Within r2SCAN with a full core hole, an O atom (neighbours In at 2.12 Å (which has 6 O), In at 2.15 Å (5 O), In at 2.16 Å (6 O), In at 2.22 Å (6 O)) in amorphous In-Zn mixed oxide with a molar In-to-Zn ratio of 5:1 (defect-free, melt-quenched sample 1, broadened by 1 eV, energy scale aligned to the experimental peak of ZnO) (remark: such values missed their lab check; a learned potential made the glass) is found to have an onset of the O K-edge absorption (where the cross-section reaches 0.25 Mb) of 531.67 eV, a centroid of the O K-edge absorption (over 528 to 548 eV) of 538.32 eV, a peak energy of the O K-edge absorption (1st of 2 peaks) of 533.2 eV and a peak energy of the O K-edge absorption (2nd of 2 peaks) of 538.4 eV.
Within B3LYP-D4/C-PCM with no outer waters, the [Sn(C3H4N2)2(H2O)2]2+ cation in aqueous media (distorted seesaw, singlet, ligand bound by 2 ring N, protonated at ring N ×2; ligand, in any protonation state: imidazole) is found to have a shortest bond length from Sn to the ligand's ring N of 2.263 Å, a longest bond length from Sn to the ligand's ring N of 2.271 Å, a shortest bond length from Sn to water of 2.514 Å and a longest bond length from Sn to water of 2.524 Å.
Within HSE06-D3(BJ)//r2SCAN+rVV10, the reaction Sn (adatom) + Si (top layer) → Sn (top layer) + Si (adatom) (an adatom's exchange into the top layer) on clean (2×1)-reconstructed Si0.75Ge0.25(001) under −1.0% epitaxial strain, matched to Si (2.36 nm² supercell) (remark: not checked against measurements; one random arrangement of the alloy) is found to have a reaction energy of 0.26 eV.
A C atom (in C9H15Pt; bonded to 3 H and Pt; C-Pt 2.05 Å) of the adsorbed product of the step Pt(MeCp)Me3 → C9H15Pt* + H* (Pt(MeCp)Me3 dissociates at a C-H bond of the ring's methyl) on clean Ir(111) surface (surface coverage 0.98 nm⁻²) was studied in RPBE ΔSCF on r2SCAN+rVV10 geometries (remark: not checked against measurements; the product may have lower forms; a charge-transfer final state, so the main line may lie higher), where its core-level C 1s binding-energy shift (relative to C bonded to 3 H and Pt in gaseous Pt(MeCp)Me3, after adding the adsorbate-free surface's work function) equals 0.20 eV.
Within HSE06 ΔSCF on r2SCAN+rVV10 geometries, a C atom (bonded to 3 H and C) of intact adsorbed AlMe2(OiPr) on fluorinated monoclinic HfO2(-111) surface (18.3 F/nm²) (surface coverage 0.76 nm⁻²) (remark: its lab check passed, but had no case like this; the surface is metastable, as it has a lower form; a bond of the surface opens) is found to have a core-level C 1s binding energy (from the vacuum level of the adsorbate-free surface, calibrated to one measured line) of 292.00 eV.
Within CCSD(T) with measured sublimation enthalpies, the overall reaction RhF6(g) + 3 CH3CH(CH3)OH(g) → Rh(s) + 3 CH3C(CH3)O(g) + 6 HF(g) is found to have a reaction enthalpy at 298 K of -8.87 eV.
A neutral C atom on P's site in GaP(110) surface without adsorbates (1.25 nm² supercell) was studied in r2SCAN+rVV10, where its mean length of the C atom's bonds to the host (in the top atomic layer) equals 1.97 Å, its mean length of the C atom's bonds to the host (in the second atomic layer) equals 2.01 Å, its mean length of the C atom's bonds to the host (in the third atomic layer) equals 2.03 Å, its mean length of the C atom's bonds to the host (in the fourth atomic layer) equals 2.02 Å and its mean length of the C atom's bonds to the host (in the sixth atomic layer) equals 2.02 Å.
Within r2SCAN ΔSCF, the germanium-arsenic pair (Ge_Ga–As_N) in gallium nitride GaN (charge +1, atom: N with 1 Ge at 1.88 Å and 3 Ga at 1.96 to 2.00 Å, 1.9 Å from the defect) (remark: such values missed their lab check) is found to have a core-level N 1s binding-energy shift (relative to the perfect crystal) of 0.87 eV, an initial-state part of the N 1s shift (relative to the perfect crystal) of 0.95 eV and a final-state (screening) part of the N 1s shift (relative to the perfect crystal) of -0.08 eV.
Within r2SCAN ΔSCF, an In atom (with a share of the trapped electrons; neighbours O at 2.08, 2.11 and 2.27 Å; nearest metal Ga at 2.65 Å; 1.47 Å from the defect) at an O vacancy with one H 3.3 Å away (charge -1; as H on metal; the missing O was bonded to 1 In and 2 Ga; the metals nearest to the vacant site are In at 1.5 Å, Ga at 1.7 Å, Ga at 2.7 Å, Ga at 3.5 Å and In at 3.7 Å) in amorphous In-Ga mixed oxide with a molar In-to-Ga ratio of 1:1 (remark: not checked against measurements; a learned potential made the glass; metals trap two of the electrons, and in HSE06 such forms are almost never as stable as charge +1; without the cell's charged background, about 0.2 eV higher per unit of positive charge) is found to have a core-level In 3d binding-energy shift (relative to its element's mean in the defect-free film) of -0.30 eV.
Within RPBE//rev-vdW-DF2, the elementary step Co(PF3)* + * → Co* + PF3* on CoSi2(110) (Co/Si termination) (remark: this method puts whole depositions too far uphill) is found to have a reaction energy (each species adsorbed separately) of -0.26 eV.
Within B3LYP-D4/C-PCM with 12 explicit outer waters, aqueous [WO2(C2H4O2)(OH)(H2O)]⁻ (octahedral, singlet, ligand bound by 2 alcohol O; ligand, in any protonation state: ethylene glycol) is found to have a mean bond length from W to the ligand's alcohol O of 2.057 Å, a mean bond length from W to oxo of 1.755 Å, a mean bond length from W to hydroxide of 1.917 Å, a mean bond length from W to water of 2.388 Å, a number of hydrogen bonds donated to the outer waters of 3 and a number of hydrogen bonds accepted from the outer waters of 7.
Ru(EtCp)(dmpd) adsorbed on Ru(10-15) precovered with 1.2 dmpd per nm² (1.69 nm² cell, dmpd: 2,4-dimethylpentadienyl) was studied in r2SCAN+rVV10//rev-vdW-DF2 (remark: the same calculation in rev-vdW-DF2 missed its lab check on clean surfaces), where its adsorption energy (negative if bound) equals -2.69 eV and its change in adsorption energy from the clean surface (positive if weaker) equals 2.01 eV.
The 24 Zn atoms in amorphous In-Zn mixed oxide with a molar In-to-Zn ratio of 2:1 (quenched structure 3, no defects) was studied in r2SCAN with semicore states (remark: such values missed their lab check; a learned potential made the glass), where its mean size of the quadrupole coupling C_Q of ⁶⁷Zn (over all) equals 23.7 MHz, its mean size of the quadrupole coupling C_Q of ⁶⁷Zn (over the 19 bonded to 4 O) equals 23.8 MHz and its mean size of the quadrupole coupling C_Q of ⁶⁷Zn (over the 4 bonded to 5 O) equals 15.7 MHz.
Within r2SCAN+rVV10, MoCl5 on amorphous Al2O3 (7.2 F per nm²) (non-dissociative adsorption, θ = 0.90 nm⁻²) (remark: one small patch, and a learned potential made the glass; the surface is metastable, as it has a lower form; at best metastable, as a reacted form is lower in r2SCAN+rVV10) is found to have a shortest bond from adsorbate Cl to surface Al of 2.29 Å, a shortest bond from adsorbate Mo to surface F of 2.26 Å and a largest change in Mo-Cl bond length on adsorption of 0.405 Å.
Within r2SCAN, an O atom (bonded to 1 Ga and 3 Zn; 3.93 Å from the defect) at interstitial H (charge -1; as H on metal; nearest metals Zn at 1.6 Å, Zn at 1.8 Å, Zn at 3.0 Å, Zn at 3.0 Å and Zn at 3.2 Å) in amorphous Ga-Zn mixed oxide with a molar Ga-to-Zn ratio of 1:5 (remark: such values missed their lab check; a learned potential made the glass; usually not the lowest form at this charge; the sign means little, as η is near 1) is found to have a quadrupole coupling C_Q of ¹⁷O of -2.53 MHz and a field-gradient asymmetry η of 0.95.
A manganese substitutional on silicon (Mn_Si) in 4H-SiC (4H, Si(k) site, charge state -1, 4 unpaired electrons, free-carrier scattering neglected, defect concentration 1 × 10²⁰ cm⁻³) was studied in HSE06 (partly with r2SCAN force constants) + T-matrix and Boltzmann transport (remark: the same calculation in r2SCAN missed its lab check on dopants that give free carriers; leaves out scattering by the defect's spin or reorientation; rough, as its electronic state depends on the k-points), where its mean phonon-defect scattering rate from the mass change alone (2 THz) equals 0.070 ns⁻¹, its mean phonon-defect scattering rate from the mass change alone (3 THz) equals 0.41 ns⁻¹, its mean phonon-defect scattering rate from the mass change alone (4 THz) equals 1.6 ns⁻¹, its mean phonon-defect scattering rate from the mass change alone (6 THz) equals 18 ns⁻¹, its mean phonon-defect scattering rate from the mass change alone (8 THz) equals 97 ns⁻¹ and its mean phonon-defect scattering rate from the mass change alone (12 THz) equals 42 ns⁻¹.
the aqueous equilibrium [Ge(OH)5]⁻ + C2H6O2 ⇌ [Ge(C2H4O2)(OH)3]⁻ + 2 H2O (ligand, in any protonation state: ethylene glycol) was studied in r2SCAN-D4/SMD//B3LYP-D4 with no outer waters (remark: not checked against measurements, and ωB97M-V/SMD's mean absolute error on binding constants is 9.3 log units), where its log10 of the equilibrium constant at 25 °C equals 3.0.
Within HSE06 on r2SCAN geometries, a Zn atom (bonded to 4 O; 3.14 Å from the defect) at an O vacancy (charge 0; the missing O was bonded to 4 Zn; nearest metals Zn at 1.4 Å, Zn at 1.4 Å, Zn at 1.7 Å, Zn at 3.1 Å and Zn at 3.4 Å) in amorphous Ga-Zn mixed oxide with a molar Ga-to-Zn ratio of 1:2 (remark: such values missed their lab check; a learned potential made the glass) is found to have a quadrupole coupling C_Q of ⁶⁷Zn of 33.0 MHz.
The reaction C5H5* → C5H4* + H* (ligand's decomposition on a metal; following CpH → C5H5* + H) on W(110) clean surface (1.13 nm² supercell) was studied in transition-state theory on RPBE//r2SCAN+rVV10, where its log10 of the rate constant of crossing the barrier in s⁻¹ (100 °C) equals 2.8, its log10 of the rate constant of crossing the barrier in s⁻¹ (200 °C) equals 5.0, its log10 of the rate constant of crossing the barrier in s⁻¹ (300 °C) equals 6.5 and its log10 of the rate constant of crossing the barrier in s⁻¹ (400 °C) equals 7.6.
Within r2SCAN+rVV10, a surface O atom (bonded to Si, and to Si of the adsorbate; 0.1 Å below the adsorbate-free surface's top heavy atom; one of 2 alike) beside the adsorbed product of the step O-H* + O-SiH2Cl* → (O)2SiH2* + HCl (earlier: SiH2Cl2 binds at O-H and loses Cl as HCl) on Si(100)-(2×1), with one OH and one H on each dimer, and every OH on the same side of the row (coverage 0.85 per nm²) (remark: the surface is metastable, as it has a lower form; the product may have lower forms) is found to have a bond length O-Si of 1.66 Å and a bond length O-Si (to the adsorbate) of 1.64 Å.
A surface Si atom (bonded to 4 O, and to N of the adsorbate; 1.4 Å below the adsorbate-free surface's top heavy atom) beside intact adsorbed SiH(NMe2)3 on dried a-SiO2 with strained, exposed Si atoms and 1.4 free OH groups per nm² (surface coverage 0.69 nm⁻²) was studied in r2SCAN on r2SCAN+rVV10 geometries (remark: one small patch, and a learned potential made the glass; the surface is metastable, as it has a lower form; at best metastable, as a reacted form is lower), where its Bader charge of Si (ground state) equals 3.20 e and its Bader charge of Si (with the core hole, counting its charge) equals 3.21 e.
Within ωB97X-D3(BJ), the exchange reaction WBr5(g) + Al(C2H5)3(g) → W(C2H5)Br4(g) + Al(C2H5)2Br(g) is found to have a W-Br distance (reacting bond in the first reactant) of 2.39 Å, a W-Br Mayer bond order (reacting bond in the first reactant) of 1.20, a Hirshfeld charge on the W in the first reactant of 0.39 e, a Al-C distance (reacting bond in the second reactant) of 1.96 Å, a Al-C Mayer bond order (reacting bond in the second reactant) of 1.03 and a Hirshfeld charge on the Al in the second reactant of 0.57 e.
gaseous InF(NH2)2 (name: diamidofluoroindium) was studied in G0W0@ωB97X-D3(BJ)//ωB97X-D3(BJ), where its binding energy of occupied level 1 (counted from the highest, with levels of like energy grouped) equals 10.0 eV.
Within r2SCAN+rVV10, the reaction Te-O + NH3 → Te-NH2 + H-O of one molecule with one Te-O bond in amorphous-phase TeO2 (in the product, at one 2.12 Å Te–O bond picked for a low product, with the attacked Te bonded to 4 O, and the leaving O to 2 Te at 141° to the bond) (remark: a learned potential made the glass; other bonds change too) is found to have a distance from the attacked Te to the leaving O of 3.62 Å, a distance from the attacked Te to the molecule's N of 2.49 Å, a distance from the molecule's N to the transferred H of 2.60 Å and a distance from the leaving O to the transferred H of 1.00 Å.